DFT results

## ScTiAg$_{4}$ (P4/mmm), Pt$_\text{Ag}$ (next to 5 Ag, 4 Sc and 1 Ti), 1 in every 16 substituted
PBEsol results
energy of substitution: -1.53 eV

## MoPt4Ni3 (C2/m), Co substituting for Ni (next to 4 Mo and 8 Pt), 1 in 12
r²SCAN+rVV10 results
remark: doubtful: it includes the strain energy of another functional's geometry
energy of substitution: -0.07 eV